First-principles data

A substitutional P impurity at the Ti site (PTi) in PZT 50/50 (Pb₂ZrTiO₆) in R3m was studied in DD-RSH-CAM, where its closest phosphorus–oxygen distance, charge state +1 equals 1.65 Å, its off-center distance of the P dopant, charge state +1 equals 0.18 Å, its closest phosphorus–oxygen distance, charge state -1 equals 1.54 Å and its off-center distance of the P dopant, charge state -1 equals 1.41 Å.
Substitutional Si on the Ru sublattice paired with a single Ru vacancy in ruthenium monosilicide (RuSi) in Pm-3m was studied in r²SCAN (remark: this method missed its lab check on diffusion in compounds; may depend on the cell's size), where its migration energy ΔE_m equals 2.61 eV, its sum of defect formation energy and migration barrier, stoichiometric crystal at 300 °C equals 5.62 eV and its migration barrier relative to the lowest metastable state along the path equals 2.29 eV.
gaseous GeCl3(OSiH3)⁻ (doublet, anion of: trichloro(siloxy)germane) was studied in ωB97X-D3(BJ), where its Hirshfeld atomic charge of Ge equals 0.31 e, its minimum Hirshfeld charge on a single Cl atom equals -0.34 e, its highest net charge on an individual chlorine atom from Hirshfeld population analysis equals -0.26 e, its Hirshfeld charge on the siloxo ligand equals -0.39 e, its Ge Hirshfeld spin population equals 0.44 and its lowest integrated spin density on a single Cl atom (Hirshfeld partitioning) equals 0.09.
Within r²SCAN, an O vacancy with added 2 H near the interface of amorphous HfO2 on amorphous InGaZnO4 (2.4 Å into the amorphous InGaZnO4 from interface 1) (remark: one site in one model; one charge is only metastable; the glass itself may hold the carrier; includes a wider rearrangement of the stack; the same calculation in HSE06 missed its lab check) is found to have a (+2/+1) charge transition level above the VBM of amorphous InGaZnO₄ of 2.24 eV, a (+2/0) charge transition level above the VBM of amorphous InGaZnO₄ of 2.22 eV and a (+1/0) charge transition level above the VBM of amorphous InGaZnO₄ of 2.20 eV.
An ordered monolayer of the phosphonic acid C12H24F3O3P (R-PO(OH)2 → RPO3H* + ½ H2, R = 12,12,12-trifluorododecyl) on bare Ru(0001) (3.17 molecules per nm², 1 per cell) was studied in BEEF-vdW on rev-vdW-DF2 geometries (remark: not checked against measurements), where its grafting energy per molecule from the vapour onto the ungrafted surface (favourable when negative) equals -2.37 eV and its work function of the surface without the monolayer equals 5.23 eV.
Within transition-state theory on rev-vdW-DF2//r²SCAN+rVV10, the etch step Cl(g) → Cl (on the site's own Si), with the surface's Si-Si and Si-Si (the named bond) parted (the first reaction of Cl• near the Si-Si back bond of (*Si)2SiCl2; once the site has reacted with 1 Cl2) on mono-Cl-terminated Si(111), one Cl per top-layer Si (1.15 nm² cell) (remark: r2SCAN+rVV10 missed its lab check on barriers; an adsorbed atom starts beneath the surface; another bond may react more easily; includes the strain of a crowded layer; semilocal DFT tends to lower or remove radicals' barriers) is found to have a base-10 logarithm of the forward rate constant in s⁻¹ at 25 °C, with the adsorbed state as the initial state of 9.3, a base-10 logarithm of the forward rate constant in s⁻¹ at 250 °C, with the adsorbed state as the initial state of 10.5 and a base-10 logarithm of the forward rate constant in s⁻¹ at 600 °C, with the adsorbed state as the initial state of 11.2.
Within B2GP-PLYP-D3(BJ)//ωB97X-D3(BJ), the gas-phase dissociation As(vinyl)2 → As(vinyl) + C2H3 (remark: not checked against measurements) is found to have a bond dissociation energy D_0 of 3.06 eV.
hydroxyl-terminated bixbyite In₂O₃(111) (3.4 bridging OH nm⁻²) with an additional 4.5 HF nm⁻² adsorbed (1.78 nm² cell) was studied in HSE06//r²SCAN+rVV10 (remark: a rebuilt layer, which a real surface needn't reach), where its E_VBM − E_vac for the upper half of the slab equals -7.78 eV and its LUMO level of the upper half of the slab relative to vacuum equals -4.82 eV.
Within RPBE ΔSCF on r²SCAN+rVV10 geometries, a surface Rh atom (bonded to 9 Rh, and to O of the adsorbate; 0.1 Å above the adsorbate-free surface's top heavy atom; one of 2 alike) beside intact adsorbed HCHO on clean Rh(111) (coverage 1.01 per nm²) is found to have a binding energy of the Rh 3d5/2 photoemission line (zero at the Fermi level, calibrated using one measured line) of 306.99 eV and a Rh 3d5/2 CLS relative to the substrate component of -0.23 eV.
an intermediate of the gas-phase ligand exchange Pt(CH3)2(cod) + Si2H6 → PtH(CH3)(cod) + CH3SiH2SiH3 (singlet, whose only reacting bonds are the old Pt-C and the new Pt-H; cod: 1,5-cyclooctadiene) was studied in ωB97M-V//ωB97X-D3(BJ) (remark: not checked against measurements), where its enthalpy relative to the separated reactants at 298 K equals -4.2 kJ/mol.
Within PBEsol on r²SCAN+rVV10 geometries, a vacancy of O at the head-to-tail 90° domain wall on (101) in tetragonal PbTiO3 (charge +2, defect at (0.5, 0.5, 0) of the non-polar parent's cell, one defect per 89 Å² of wall) (remark: not checked against measurements; a lower bound) is found to have a domain-wall propagation barrier in the absence of the defect, at equal wall area of 0.047 eV.
A surface Co atom (bonded to 7 Si, and to Al of the adsorbate; 0.6 Å below the adsorbate-free surface's top heavy atom) beside reacted AlMe2(OiPr) (split into C4H10AlO (on Co and Si) and CH3 (on Si)) on bare CoSi2(111), ending in a Si-Co-Si trilayer (coverage 0.91 per nm²) was studied in RPBE ΔSCF on r²SCAN+rVV10 geometries (remark: its lab check passed, but had no case like this; its calibration, in a metal, may not carry over; other products may be lower), where its binding energy of the Co 2p3/2 photoemission line (zero at the Fermi level, calibrated using one measured line) equals 778.58 eV.
Within r²SCAN+SOC + Boltzmann transport with a constant relaxation time, Rh7B3 in P63mc (r2SCAN structure) (remark: the same calculation in r2SCAN missed its lab check on Hall coefficients for a constant mean free path) is found to have a weak-field ordinary Hall coefficient at 295 K with the magnetic field along the a axis of -0.411 ×10⁻¹⁰ m³/C, an initial slope dρ_H/dB of the ordinary Hall resistivity at 295 K for B ∥ c (negative if electron-like) of 3.17 ×10⁻¹⁰ m³/C and a directionally averaged low-field Hall coefficient R_0 at T = 295 K of 0.781 ×10⁻¹⁰ m³/C.
F-decorated O vacancy near the interface of amorphous SiO₂ on amorphous InGaZnO₄ (2.2 Å into the amorphous InGaZnO4 from interface 1) was studied in HISS (remark: one site in one model; a lower structure may be missing; not checked against measurements), where its passivation reaction energy referenced to F₂ molecules, with the Fermi level at mid-gap of amorphous InGaZnO₄ (negative = exothermic) equals -3.43 eV and its ΔE of the reaction defect + HF → passivated defect + 1/2 H₂ at E_F = midgap of amorphous InGaZnO₄ (ΔE < 0 exothermic) equals -0.39 eV.
gaseous SnBrI2⁻ (singlet, anion of: bromodiiodotin) was studied in ωB97X-D3(BJ), where its zero-point energy equals 0.046 eV.
Within r²SCAN+rVV10, W on Mo's site beside a vacancy of Te in free-standing monolayer 2H-MoTe2 is found to have a stable defect charge q (E_F = midgap) of 0.00 e.
the unimolecular decomposition of the isolated TiF₃(NH₂) cation to TiF₃ + NH₂⁺ was studied in ωB97M-V//ωB97X-D3(BJ) (remark: not checked against measurements), where its 0 K dissociation energy equals 4.39 eV.
the gas-phase dissociative ionization e⁻ + WO2I2 → WOI2⁺ + O + 2 e⁻ was studied in PBE0-D3(BJ)//ωB97X-D3(BJ) (remark: not checked against measurements), where its thermochemical reaction threshold ΔE(0 K) equals 15.03 eV.
Within r²SCAN+rVV10, the reaction SnCl2(g) → SnCl2* (addition to dangling bonds; the Sn atom bridges the two sites) at the two atoms of one dimer (bare Ge and bare Ge) on otherwise hydrogen-terminated Si(001)-2×1 surface (2.36 nm² cell) (remark: not checked against measurements; one of the step's bonds has already formed) is found to have a binding energy of the reactant to the surface (negative if bound) of -1.30 eV.
F⁻ formation from gaseous VO₂F by electron-induced ion-pair dissociation, leaving VO₂⁺ was studied in B2GP-PLYP-D3(BJ)//ωB97X-D3(BJ) (remark: not checked against measurements), where its thermochemical reaction threshold ΔE(0 K) equals 10.54 eV.
Within transition-state theory on r²SCAN-D4//PBE0-D3(BJ) with Lindemann falloff, the gas-phase reaction Al(CH3CH(CH2)CH3)I2 → Al(CH3)I2 + CH3CHCH2 (remark: the same calculation in ωB97M-V missed its lab check on main-group rates) is found to have a log10 k (s⁻¹) at 300 °C in 100 Pa N₂ of 0.6.
An O atom (bonded to 4 In; 3.09 Å from the defect) at interstitial H (charge +1; as a hydroxyl; nearest metals Zn at 2.4 Å, Zn at 2.5 Å, In at 2.6 Å, In at 2.7 Å and In at 2.9 Å) in amorphous oxide of In and Zn in the atomic ratio 2:1 was studied in HSE06 on r²SCAN geometries (remark: such values missed their lab check; a learned potential made the glass), where its electric quadrupole coupling constant C_Q of the O-17 nucleus equals -2.63 MHz.
calcium- and silicon-codoped wurtzite Al₀.₆₇Sc₀.₃₃N, with 4.17% and 4.17% of cation sites occupied, respectively (stress-free, one quasi-random Al28Sc16Si2Ca2N48 cell, uniform polarization reversal through the layered hexagonal structure) was studied in r²SCAN+rVV10, where its mean anion displacement relative to the cations equals 1.070 Å and its average dynamical charge per anion along the switching path equals -3.03 e.
Within TASK on r²SCAN geometries, SiGe (F-43m) with P replacing 1.56% of the Si atoms (3.7×10²⁰ cm⁻³) (ordered alloy, periodic array of neutral dopants, at the undoped r2SCAN lattice, no spin-orbit coupling) (remark: not checked against measurements) is found to have a calculated undoped host band gap of 1.105 eV.
Within B2GP-PLYP-D3(BJ)//ωB97X-D3(BJ), the electron-induced loss of a singly charged sulfur cation from gas-phase IrS₃ leaving neutral IrS₂ and 2 free electrons (remark: not checked against measurements) is found to have a thermochemical reaction threshold ΔE(0 K) of 14.14 eV.
Within HSE, La_Hf in the Pt(111)/a-HfO₂/Pt(111) stack (8.9 Å from the electrode's outer plane at interface 2, in the amorphous HfO2, at a site bonded to 7 O, 9.9×10¹³ per cm²) (remark: one site in one model; run without spin) is found to have a Bader electrons gained by the electrode from the defect of -0.42, a shortest bond length of the La atom, to O of 2.35 Å and a Bader charge on La of 2.26 e.
Within ωB97M-V//ωB97X-D3(BJ), the gas-phase dissociation c-C4H2F4⁺ (rearranged) → C4H2F3 (SMILES F[C]1C=CC1(F)F) + F⁺ (parent molecule: 3,3,4,4-tetrafluorocyclobutene) (remark: not checked against measurements) is found to have a 0 K dissociation energy of 11.94 eV.
WF6 adsorbed on bare TiN(111), ending in Ti (coverage 1.08 per nm², reacted: split into WF4 (on Ti) and 2 × F (on Ti), 2 W-F bonds opened) was studied in vdW-DF2 (remark: the same calculation in r2SCAN+rVV10 missed its lab check; other products may be lower), where its adsorption energy of the reacted state relative to the gas-phase molecule (negative if exothermic) equals -7.46 eV.
Within r²SCAN+rVV10//rev-vdW-DF2, the reaction TiF4* + AlH3* → AlH3F* + TiF3* on Al-terminated γ-TiAl(110) (remark: the same calculation in rev-vdW-DF2 missed its lab check; the slab's lower magnetic state isn't used) is found to have an activation energy E_a (reference: reactants adsorbed separately) of 0.61 eV.
an extra K atom in hydrogenated amorphous silicon carbide (SiC:H) with 42% H (charge +1, mean over cells) was studied in r²SCAN+rVV10 on r²SCAN geometries (remark: not checked against measurements; the glass is a bond-switching model), where its overall barrier to travel 10 Å from the most stable position equals 1.72 eV.
Within ωB97M-V/C-PCM//B3LYP-D4, B–O bond scission via acidic hydrolysis with H₃O⁺(aq) in the B(OH)₂–OSi(OH)₃ cluster model of borosilicate glass (no further explicit waters, etchant at 1 mol/L, associative path) (remark: this method missed its lab check; the change with temperature is unreliable; with so few waters the separated reactants lie too high, so the etchant seems too reactive) is found to have a log₁₀(k_TST/s⁻¹) per bond (80 °C, [etchant] = 1 M) of 2.0 and a log₁₀(k_TST/s⁻¹) per bond (160 °C, [etchant] = 1 M) of 4.0.
gaseous SnMe(NH2)2⁺ (singlet, cation of: diamido(methyl)tin) was studied in ωB97X-D3(BJ), where its zero-point energy equals 2.391 eV.